DFT results

Task: estimate the TASK result for Li3RhO4 (space group Cmmm) (+2% biaxial strain in the (010) plane, other dimensions held).
Answer: net magnetic moment 0.00 μB/atom

Q: What does PBEsol give for europium iridium germanide (EuIr<sub>2</sub>Ge<sub>2</sub>) (space group I4/mmm, #139) (on the lattice of CaIr2Ge2)?
A: The net magnetic moment is 1.36 μB/atom.

In the lab, SnMnCo2 (Fm-3m) shows a saturation moment per atom of 1.27 μB.
Q: What does r2SCAN+SOC give for L21 SnMnCo<sub>2</sub>?
A: The net magnetic moment is 1.30 μB/atom.

Task: estimate the PBEsol+SOC result for CrNiAuPd (space group Pmmm).
Answer: net magnetic moment 0.79 μB/atom